Simulation summary

compound	symmetry	system	method	remark	result
HfZr2MoC4	R3m	(11-20) surface, 6.5 Å film	HSE06 hybrid DFT	-	density of states within about 0.2 eV of the Fermi level 0.258 states/eV per atom
Bi₂O₂Se	I4/mmm	Bi-site Zn, 1 out of 10	r2SCAN+D4	doubtful	net spin moment of the cell 1 μB
ordered Zr₀.₅Ti₀.₅B₂(112̄0) slab	P6/mmm	9.3 Å slab	HSE12s	-	calculated band gap 0.00 eV
Ti₂CO	-	film, in (110) orientation,, about 8 Å thick, with manganese in place of the outermost titanium	HSE06 hybrid DFT	doubtful: the result may owe much to the strain of another method's geometry	magnetic moment 0.69 μB/atom
Sn4Ge4SeTe7	P1	neutral Sn vacancy (site 1 of 4), 32-atom cell, from the pure elements	DFT (PBEsol)	-	formation energy 0.64 eV
NbGaF₆(001) slab	Fm3̄m	9.0 Å slab	HSE06 hybrid DFT	-	calculated band gap 4.34 eV
TiNb(001) slab	P4/nmm	6.4 Å slab	DFT (PBEsol)	-	work function 3.37 eV
Mg₅Zn(110) slab	P4/mmm	8.9 Å slab	DFT-LDA	-	calculated band gap 0.00 eV